DFT results

HSE06 predicts that a manganese dopant on a magnesium site in ordered Mg0.125Zn0.875Se [F-43m, no. 216] (an ordered alloy) has a shortest Mn–Se separation, defect charge 0 of 2.51 Å and a magnitude of the Mn displacement from its lattice site for defect charge 0 of 0.01 Å.